Computed values

IrZrGe2 (No. 71)
functional: r²SCAN
⟨ε2^inter⟩ (800–2500 nm): 23

Pd6La2BSb (No. 166)
functional: r²SCAN
real dielectric function ε1(633 nm): 0.83
imaginary relative permittivity (2nk) at 633 nm: 17

zinc tantalate (No. 12)
functional: r²SCAN
me* (DOS): 3.3 m₀
effective density of states in the conduction band at 300 K: 1.5e+20 cm⁻³
energy of the next conduction band above the lowest one: 0.08 eV
hole effective mass: 2.0 m₀
valence band DOS mass: 4.5 m₀
NV (300 K): 2.4e+20 cm⁻³

Sn3AgPd4Sr2 (No. 115)
functional: r²SCAN
theoretical band gap Eg: 0.0 eV

YCsO2 (No. 194)
functional: r²SCAN
Bader volume averaged over Cs sites: 28.4 Å3
Bader volume averaged over Y sites: 13.1 Å3
Bader volume averaged over O sites: 16.2 Å3

Sn3Te3Se (No. 11)
functional: r2SCAN+rVV10
principal EFG component Vzz at the Se site: 1.33 ×10²¹ V/m²
EFG asymmetry parameter η at the Se site: 0.01

GaMgLaCa (No. 216)
functional: r²SCAN
spectral reflectance R(λ) at 450 nm: 69 %
spectral reflectance R(λ) at 550 nm: 67 %
spectral reflectance R(λ) at 633 nm: 60 %
spectral reflectance R(λ) at 650 nm: 59 %

Hf2Rh4Pd2B (I4/mmm)
functional: r²SCAN
elastic constant C11: 374 GPa
elastic constant C12: 130 GPa
elastic constant C13: 178 GPa
elastic constant C33: 331 GPa
elastic constant C44: 94.6 GPa
elastic constant C66: 76.0 GPa

Ni2MgLa6 (No. 71)
functional: r²SCAN
Bader volume averaged over La sites: 31.6 Å3
Bader volume averaged over Mg sites: 29.6 Å3
Bader volume averaged over Ni sites: 25.6 Å3

AgInO5Se (No. 15)
functional: r²SCAN
theoretical direct band gap: 1.27 eV

MnCmOTe2 (No. 12)
functional: r²SCAN
Bader volume averaged over Mn sites: 12.3 Å3
average Bader volume of Cm: 19.5 Å3
Bader volume averaged over O sites: 12.7 Å3
Bader volume averaged over Te sites: 34.9 Å3

Mg2TiO5B (No. 55)
functional: r2SCAN+U
ΔE_hull: 0.0 meV per atom
theoretical density: 3.54 g cm⁻³

Rh4Mn3Zr (No. 229)
functional: r²SCAN
elastic constant C11: 269 GPa
elastic constant C12: 134 GPa
elastic constant C44: 94.3 GPa

La2AuZnGe2 (Pmm2)
functional: r²SCAN
ħω_p: 2.59 eV
r.m.s. Fermi speed: 3.42 ×10⁵ m/s
interconnect figure of merit ρλ: 27.3 ×10⁻¹⁶ Ω m²
plasma frequency along the direction where it is lowest: 2.28 eV
largest intraband plasma frequency: 2.81 eV
product of bulk resistivity and mean free path (ρ0λ) along the optimal axis: 20.1 ×10⁻¹⁶ Ω m²

ScHf2TiN4 (P2/m)
functional: r²SCAN
principal EFG component Vzz at the Sc site: 0.16 ×10²¹ V/m²
EFG asymmetry parameter η at the Sc site: 0.87
absolute value of the nuclear quadrupole coupling constant of scandium: 0.870 MHz
highest nuclear quadrupole resonance frequency of scandium: 0.171 MHz
principal EFG component Vzz at the Ti site: -0.44 ×10²¹ V/m²
EFG asymmetry parameter η at the Ti site: 0.45

Au4Ca2Sr (No. 71)
functional: r²SCAN
enthalpy of formation: -0.8 eV/atom